Calculated properties

According to HSE06, the N-F pair (N_O–F_i) in alpha-quartz silicon(IV) oxide (charge -1, spin 1/2, about C1 symmetry, nucleus: O with 2 Si at 1.59 to 1.72 Å, 2.5 Å from the atom with the most spin) has a principal ¹⁷O hyperfine value (smallest in size) of -7.08 MHz, a principal ¹⁷O hyperfine value (middle in size) of -7.27 MHz, a principal ¹⁷O hyperfine value (largest in size) of -18.7 MHz and a core-polarization part of the isotropic ¹⁷O hyperfine coupling of 2.63 MHz. According to HSE06, S on O's site in monoclinic HfO2 (P21/c) (charge -1, spin 1/2, on the O site with 3 Hf at a mean 2.08 Å, about C1 symmetry, nucleus: O with 3 Hf at 2.02 to 2.15 Å, 2.15 Å from the atom with the most spin) has a principal ¹⁷O hyperfine value (smallest in size) of -0.37 MHz, a principal ¹⁷O hyperfine value (middle in size) of 0.45 MHz, a principal ¹⁷O hyperfine value (largest in size) of -7.19 MHz and a core-polarization part of the isotropic ¹⁷O hyperfine coupling of 0.73 MHz.